First-principles data

Compound	Case	Method	Remark	Result
SiO2(101) (α-cristobalite, 4.9 single silanols/nm²)	band of the antisymmetric C-H stretch of CH3 bonded to N (the lower in wavenumber of 2 such; 2 modes per cell) at the reacting site after the step O-H* + SiMe2(NMe2)2 → O-SiMe2(NMe2)* + HNMe2, 1.6 nm² cell	PBEsol	such values missed their lab check in r2SCAN+rVV10; the product may have lower forms	harmonic band position averaged over modes with intensities as weights 2981 cm⁻¹
amorphous InGaZnO4 quenched at 270 K/ps	O atom (of a hydroxyl; neighbours Zn at 1.86 Å (which has 3 O), Zn at 1.96 Å (5 O); H at 0.983 Å; 0.98 Å from the defect) at interstitial H (charge +1; as a hydroxyl; nearest metals Zn at 2.3 Å, Zn at 2.4 Å, Ga at 2.5 Å, Ga at 2.8 Å and In at 3.2 Å)	r²SCAN	not checked against measurements; a learned potential made the glass; without the cell's charged background, about 0.2 eV higher per unit of positive charge; with the core hole its sign may differ	initial-state contribution to the O 1s binding energy shift from the average over O atoms in the defect-free film 0.45 eV; O 1s binding energy shift without final-state effects, relative to the same atom in the absence of the defect 1.13 eV